First-principles data

1. strontium orthogermanate (space group Ama2), point defect La<sub>Sr</sub> (15-fold site), 1 in 8: optB86b-vdW net spin moment of the cell 1 μB, largest spin moment on one atom 0.187 μB
2. MgVO<sub>3</sub> (space group Cmcm), point defect Se<sub>O</sub> (2-fold site), 1 in 18: PBEsol net spin moment of the cell 6 μB, largest spin moment on one atom 0.978 μB